Calculated properties

Ag3GaSr2 (#25) | DFT (r2SCAN) | absorption cross section per unit volume of a small sphere in water from 400 to 700 nm 31 μm²/μm³ | absorption cross section per unit volume of a small sphere in water from 700 to 1350 nm 9.1 μm²/μm³
Ni6SnTa (#123) | DFT (r2SCAN) | absorption cross section per unit volume of a small sphere in water from 400 to 700 nm 12 μm²/μm³ | absorption cross section per unit volume of a small sphere in water from 700 to 1350 nm 2.7 μm²/μm³
Mn3Ta2Ti (#123) | DFT (r2SCAN) | absorption cross section per unit volume of a small sphere in water from 400 to 700 nm 6.9 μm²/μm³ | absorption cross section per unit volume of a small sphere in water from 700 to 1350 nm 4.3 μm²/μm³
IrPt2Te6 (#12) | r2SCAN+rVV10 | absorption cross section per unit volume of a small sphere in water from 400 to 700 nm 14 μm²/μm³ | absorption cross section per unit volume of a small sphere in water from 700 to 1350 nm 5.4 μm²/μm³